Formula, Space group, Method, Result, experimental value
ScAl2CON, P3m1, r²SCAN with independent particles and HSE06's gap, Abbe number (νd) 23.1; spread of the absorption onset energy E_onset between polarisations 0.11 eV; ε∞ (IPA) 5.39; maximum theoretical power conversion efficiency (PCE) of a solar absorber layer 500 nm thick 0.1 %; absorption coefficient at 589 nm 0.00 per μm, -
B-Ta2O5, -, r²SCAN with independent particles and HSE06's gap, Abbe number (νd) 28.3; spread of the absorption onset energy E_onset between polarisations 0.06 eV; ε∞ (IPA) 4.75; maximum theoretical power conversion efficiency (PCE) of a solar absorber layer 500 nm thick 0.0 %; absorption coefficient at 589 nm 0.00 per μm, Ta2O5 (phase not stated): electronic permittivity 4.84 (refractive index squared)
Ba2Sr2CaTi5O15, "Amm2, no. 38", r²SCAN with independent particles and HSE06's gap, Abbe number (νd) 22.8; spread of the absorption onset energy E_onset between polarisations 0.17 eV; ε∞ (IPA) 4.81; maximum theoretical power conversion efficiency (PCE) of a solar absorber layer 500 nm thick 0.0 %; absorption coefficient at 589 nm 0.00 per μm, -
anticotunnite Na2S, -, "an independent-particle absorption spectrum (r²SCAN, shifted to HSE06's gap)", Abbe number (νd) 13.8; E(α = 1 μm⁻¹) 3.22 eV; static birefringence Δn (IPA) 0.009; spread of the absorption onset energy E_onset between polarisations 0.23 eV; independent-particle refractive index in the long-wavelength limit 1.90; ε∞ (IPA) 3.63, -
KScGe2O6, "C2/c, no. 15", r²SCAN with independent particles and HSE06's gap, Abbe number (νd) 47.5; spread of the absorption onset energy E_onset between polarisations 0.19 eV; ε∞ (IPA) 3.10; maximum theoretical power conversion efficiency (PCE) of a solar absorber layer 500 nm thick 0.0 %; absorption coefficient at 589 nm 0.00 per μm, -
ScTa(PO4)2(SO4), Cc, r²SCAN with independent particles and HSE06's gap, Abbe number (νd) 36.9; spread of the absorption onset energy E_onset between polarisations 0.28 eV; ε∞ (IPA) 2.81; maximum theoretical power conversion efficiency (PCE) of a solar absorber layer 500 nm thick 0.0 %; absorption coefficient at 589 nm 0.00 per μm, -
CaUO4, "R-3m, no. 166", r²SCAN with independent particles and HSE06's gap, Abbe number (νd) 17.6; spread of the absorption onset energy E_onset between polarisations 0.07 eV; ε∞ (IPA) 5.02, -
Bi2(SO4)3, "C2/c, no. 15", r²SCAN with independent particles and HSE06's gap, Abbe number (νd) 41.1; spread of the absorption onset energy E_onset between polarisations 0.06 eV; ε∞ (IPA) 3.06; maximum theoretical power conversion efficiency (PCE) of a solar absorber layer 500 nm thick 0.0 %; absorption coefficient at 589 nm 0.00 per μm, -
Rb3Mo2Br9, "P63/mmc, no. 194", r²SCAN+U+rVV10 with independent particles and r²SCAN+U+rVV10's gap, Abbe number (νd) 15.4; ε∞ (IPA) 3.85, -
InAlSeS2, "P61, no. 169", r²SCAN+rVV10 with independent particles and HSE06's gap, Abbe number (νd) 12.6; spread of the absorption onset energy E_onset between polarisations 0.20 eV; ε∞ (IPA) 5.69; absorption coefficient at 589 nm 0.00 per μm, -
TiGeO4, I41md, r²SCAN with independent particles and HSE06's gap, Abbe number (νd) 22.4; spread of the absorption onset energy E_onset between polarisations 0.18 eV; ε∞ (IPA) 4.88; maximum theoretical power conversion efficiency (PCE) of a solar absorber layer 500 nm thick 0.2 %; absorption coefficient at 589 nm 0.00 per μm, -
willemite-type Zn2GeO4, -, r²SCAN with independent particles and HSE06's gap, Abbe number (νd) 33.3; spread of the absorption onset energy E_onset between polarisations 0.02 eV; ε∞ (IPA) 3.03; maximum theoretical power conversion efficiency (PCE) of a solar absorber layer 500 nm thick 0.0 %; absorption coefficient at 589 nm 0.00 per μm, -
MgZnS2, "Pna21, no. 33", r²SCAN with independent particles and HSE06's gap, Abbe number (νd) 22.1; spread of the absorption onset energy E_onset between polarisations 0.03 eV; ε∞ (IPA) 4.47; maximum theoretical power conversion efficiency (PCE) of a solar absorber layer 500 nm thick 0.0 %; absorption coefficient at 589 nm 0.00 per μm, -